* SnGe3 [Pmm2], (010) surface, 13.7 Å film, hydrogen-capped: DFT (LDA) (remark: doubtful: it includes the strain energy of another functional's geometry) γ (relative to bulk and molecular H₂) 0.207 J m⁻²
* ordered Si₀.₅Sn₀.₅ [Pmna], (100) slab, 8.3 Å film, hydrogen-capped: r2SCAN+rVV10 γ (relative to bulk and molecular H₂) 0.275 J m⁻²
* Ge₂Si₃Sn [Cm], (010) slab, 6.0 Å film, hydrogen-capped: DFT (r2SCAN) γ (relative to bulk and molecular H₂) 0.226 J m⁻²
* ordered Sn₀.₅Ge₀.₂₅Si₀.₂₅ [P-3m1], (10-10) slab, 3.7 Å film, hydrogen-capped: hybrid DFT (HSE06) (remark: doubtful: it includes the strain energy of another functional's geometry) γ (relative to bulk and molecular H₂) 0.175 J m⁻²
* Ge₅Si [P2₁/m], (010) slab, 6.0 Å film, hydrogen-capped: DFT (LDA) (remark: doubtful: it includes the strain energy of another functional's geometry) γ (relative to bulk and molecular H₂) 0.262 J m⁻²
* SnGe [P63mc], (10-10) surface, 3.7 Å film, hydrogen-capped: DFT-PBEsol γ (relative to bulk and molecular H₂) 0.332 J m⁻²
* Ge₂Sn [I4₁/amd], (001) slab, 13.5 Å film, hydrogen-capped: r2SCAN+D3(BJ)+SOC (remark: doubtful: it includes the strain energy of another functional's geometry) γ (relative to bulk and molecular H₂) 0.580 J m⁻²
* Si [P2₁/m], (010) slab, 11.5 Å film, hydrogen-capped: revTPSS (remark: doubtful: it includes the strain energy of another functional's geometry) γ (relative to bulk and molecular H₂) 0.043 J m⁻²